Calculated properties

Rh(cyclo[C(CHCH3)CHCHCHCH]) adsorbed on Rh(111) precovered with 4.0 N per nm², 1.01 nm² surface supercell by r²SCAN+rVV10//rev-vdW-DF2 (remark: the same calculation in rev-vdW-DF2 missed its lab check on clean surfaces; the slab's lower magnetic state isn't used) => formation energy relative to Rh(s), CH4(g) and H2(g) 7.05 eV
As2Se3 in C2/m, interstitial boron by HSE06 => distance between B and its nearest neighbor As in the +3 charge state 2.03 Å, distance between B and its nearest neighbor Se in the +1 charge state 2.04 Å, distance between B and its nearest neighbor Se in the -3 charge state 2.05 Å
gaseous GeHMe2Cl⁺, doublet, cation of: chlorodimethylgermane by ωB97X-D3(BJ) => distance from central Ge to ligand H 1.523 Å, center-to-ligand d_min(Ge–C) 1.915 Å, longest Ge(center)–C(ligand) distance 2.303 Å, Ge–Cl distance 2.085 Å, θ_C-Ge-C 102 deg, minimum bond angle θ(C–Ge–Cl) 97 deg
a-SiO2 (4.1 OH/nm²), reaction O-H* + Ru(EtCp)2 → O-Ru(EtCp)* + EtCpH (Ru(EtCp)2 = bis(ethylcyclopentadienyl)ruthenium) at a full inhibitor layer of pivalic acid (bound by tBuCOOH + OH* → C5H9O2* + H2O; 2.8 per nm²), less one molecule per cell,, surface cell area 1.45 nm², p = 10 Pa by transition-state theory on r²SCAN+rVV10 (remark: not checked against measurements; one patch of a glass that a learned potential made; the separated products may be too high; the slab has a lower form; with estimated vibrations) => Arrhenius activation energy for desorption of the gaseous product at 250 °C 1.23 eV, log₁₀ of the Arrhenius prefactor for desorption of the gaseous reaction product, in s⁻¹, at 250 °C 17.7, log10(k_des/s⁻¹) of the gaseous product at 250 °C 5.8
CH3O* → CH3* + O* on the Si-terminated C54-TiSi2(111) surface by RPBE//rev-vdW-DF2 => forward activation barrier from the adsorbed reactant 1.38 eV
non-crystalline In-Ga oxide of metal composition In:Ga = 1:2, O atom (bonded to 3 In and 1 Ga; to 2 In and 1 Ga without the defect; 2.81 Å from the defect) at an O vacancy holding one H (charge +1; as H on metal; the missing O was bonded to 4 In; nearest metals In at 2.1 Å, In at 2.2 Å, In at 2.3 Å, Ga at 3.3 Å and In at 3.6 Å) by r²SCAN (remark: such values missed their lab check; a learned potential made the glass) => nuclear quadrupole coupling constant C_Q of ¹⁷O 5.39 MHz, quadrupole asymmetry parameter η 0.31
the aqueous cleavage of the Sn-O bond of Sn(OH)3-OSn(OH)3 (a cluster model of SnO2) by HF with H3O⁺, 3 further explicit waters, etchant at 1 mol/L, its parts already together, a path on which the metal first binds the new group by ωB97M-V/C-PCM//B3LYP-D4 (remark: this method missed its lab check; the metal has fewer neighbors than in many solids, so may react far more easily than its film; the metal may hold too few waters; ωB97M-V's barriers on metals are below measured ones; forms with a further bridge, which can be much lower, were left out) => ΔG‡(25 °C, largest rise from reactants or any earlier minimum) 46.1 kJ/mol, decadic logarithm of the Eyring–Polanyi rate per bond in s⁻¹ at 25 °C with the pre-formed etchant complex at 1 mol dm⁻³ 4.7
surface-hydroxylated m-ZrO2(-111) having 4.5 bridging hydroxyls (OH) per nm² and then taking up 0.8 HF/nm², surface unit cell of 1.33 nm² by r²SCAN+rVV10 (remark: a rebuilt layer, which a real surface needn't reach) => avg. Bader partial charge prior to modification, surface O binding 1 added H -1.26 e, average Bader charge on surface O atoms with 1 added H, after surface modification -1.24 e, average backbond length to Zr before the modification for surface O bound to 1 of the added H (intact backbonds only) 2.366 Å, avg. O-Zr back bond length, modified surface, intact bonds, surface O with 1 added H 2.319 Å
surface reaction CHCCHCCH_ads → CHCCHCC_ads + H_ads on single-crystal Ru(0001) by rev-vdW-DF2 (remark: this method missed its lab check) => forward activation barrier from the adsorbed reactant 0.85 eV
LaIrIn5 in P4/mmm, geometry optimized at the r²SCAN level by r²SCAN => ballistic conductance per unit area across the (001) plane 0.334 ×10¹⁵ S/m², ballistic conductance per unit area across the (100) plane 0.427 ×10¹⁵ S/m², ballistic conductance per unit area across the (110) plane 0.463 ×10¹⁵ S/m², ballistic conductance per unit area across the (101) plane 0.415 ×10¹⁵ S/m², ballistic conductance per unit area across the (111) plane 0.446 ×10¹⁵ S/m²
single B atom on a freestanding h-BN monolayer with one N vacancy, the relaxed defect's two sides differ, and one is called the upper by rev-vdW-DF2 on r²SCAN+rVV10 geometries (remark: barely checked against measurements) => E_bind at the global-minimum site (free-atom reference, bound states positive) 6.78 eV, energy relative to an adatom on the pristine sheet (at its deepest site) -6.12 eV
reaction Mo(PhEt)* → Mo(cyclo[C(CHCH3)CHCHCHCHCH])* + H* on Mo(111), PhEt: ethylbenzene by optB88-vdW//rev-vdW-DF2 (remark: the same calculation in rev-vdW-DF2 missed its lab check) => forward activation barrier from the adsorbed reactant 0.59 eV
gaseous RuMe⁻, triplet, anion of: methylruthenium by r²SCAN-D4//ωB97X-D3(BJ) (remark: the singlet is spin-contaminated, so the true gap is probably about twice this) => electronic energy of the singlet state with respect to the triplet state 0.56 eV
H/NiAl(110) (Al/Ni termination, O precoverage 8.5 nm⁻²), 0.94 nm² surface supercell by rev-vdW-DF2 => minimum bond length from adsorbed-species hydrogen to surface nickel 1.69 Å, minimum bond length from adsorbed-species hydrogen to surface aluminum 1.76 Å
amorphous In-Ga oxide (In:Ga = 1:1), O atom (bonded to 1 In and 2 Ga; 1.85 Å from the defect) at interstitial H (charge +1; as a hydroxyl; nearest metals In at 2.6 Å, Ga at 2.8 Å, In at 2.8 Å, Ga at 3.0 Å and Ga at 3.0 Å) by LAK on r²SCAN geometries (remark: such values missed their lab check; a learned potential made the glass) => nuclear quadrupole coupling constant C_Q of ¹⁷O 3.34 MHz
hydrogen-passivated germanium (110) surface, reaction SnH4(g) + H* → SnH3* + H2(g) (exchange with a surface group; the two bonds swap partners) at a surface Ge atom, surface cell area 1.36 nm² by transition-state theory on RPBE//r²SCAN+rVV10 (remark: not checked against measurements) => log10(rate/s⁻¹) per free site from the gas at 1 Torr, 300 °C -13.6, log10(rate/s⁻¹) per free site from the gas at 1 Torr, 400 °C -11.0, log10(rate/s⁻¹) per free site from the gas at 1 Torr, 500 °C -9.1
β-Si3N4, silicon antisite on the nitrogen site adjacent to a missing nitrogen atom, charge +1, spin 1/2, on the N site with 3 Si at a mean 1.73 Å and the N site with 3 Si at a mean 1.74 Å, about C1 symmetry, nucleus: Si with 2 N at 1.79 to 1.82 Å and 1 Si at 2.22 Å, 2.62 Å from the atom with the most spin by PBEsol on HSE06 geometries (remark: the isotropic part lacks core polarization) => isotropic HFCC of ²⁹Si 21.8 MHz, b(²⁹Si) (A∥ = a + 2b) -10.6 MHz
gas-phase reaction SeCl2 → SeCl + Cl by CCSD(T)//PBE0-D3(BJ) => enthalpy of bond dissociation at 298 K 234.4 kJ/mol
borophosphosilicate glass with three B and two P to 14 Si (modelled as Si28B6P4O75), reaction P-O + H2 → P-H + H-O of one molecule with one P-O bond, at one 1.57 Å bond picked for a low product, with the attacked P bonded to 4 O, and the leaving O to 1 P and 1 Si at an angle of 163° to the bond by r²SCAN+rVV10 (remark: not checked against measurements; the glass is a bond-switching model) => pre-reactive complex energy relative to the separated reactants (free molecule and empty glass) -0.10 eV
phosphorus at the Σ3 (111) coherent twin boundary with a [1-10] tilt axis in fcc iridium, substitutional at Ir site, 3.12 solute atoms/nm² by r²SCAN => d_min(P-Ir) 2.40 Å, P solute Bader net charge 0.16 e, additional expansion perpendicular to the boundary plane vs. the clean boundary 0.01 Å
wurtzite Al0.75Sc0.25N with Mg on 4.17% of the cation sites and Si on 4.17% of the cation sites, stress-free, one quasi-random Al32Sc12Si2Mg2N48 cell by r²SCAN+rVV10 => clamped static relative permittivity perpendicular to the c axis 9.12, clamped static relative permittivity along the c axis 12.17
Pt(110) slab, initially bare, with Cl surface coverage of 9.2 atoms per square nanometre, surface unit cell of 0.87 nm² by r²SCAN+rVV10 (remark: its electronic state is in doubt; r2SCAN+rVV10's magnetism here may be an artefact) => mean net atomic charge (Bader) of added Cl with 2 Pt neighbors -0.27 e, r(Cl-Pt), average bond length for added Cl atoms bonded to 2 Pt 2.456 Å
am-Ga2O3, Ga atom (bonded to 6 O; 3.88 Å from the defect) at an O vacancy holding one H (charge -1; as H on metal; the missing O was bonded to 3 Ga; nearest metals Ga at 1.6 Å, Ga at 1.6 Å, Ga at 2.1 Å, Ga at 3.3 Å and Ga at 3.4 Å) by r²SCAN (remark: not checked against measurements; a learned potential made the glass; metals trap two of the electrons, and in HSE06 such forms are almost never as stable as charge +1; without the cell's charged background, about 0.2 eV higher per unit of positive charge; with the core hole its sign may differ) => initial-state ΔBE(Ga 1s) vs. the Ga mean in the defect-free film -0.64 eV, ΔEB(Ga 1s, initial state) with respect to the same site in the defect-free cell -0.14 eV
interstitial O in amorphous In-Ga-Zn oxide (In:Ga:Zn = 4:1:1), at a site where it rests at charge 0 as a peroxide ion, with O bonded to In at 2.12 Å, Ga at 2.18 Å, and O bonded to Zn at 1.97 Å, In at 2.12 Å, Fermi level at the conduction band minimum, against ½O2 by HSE06 (relaxed in HSE06) (remark: a learned potential made the glass; not checked against measurements, and a related check on crystals missed; one site in one model; includes a lasting rearrangement of the glass; a lower form of another sort isn't counted; the glass itself moved as HSE06 relaxed it) => energy required to form the defect in charge state -1 0.24 eV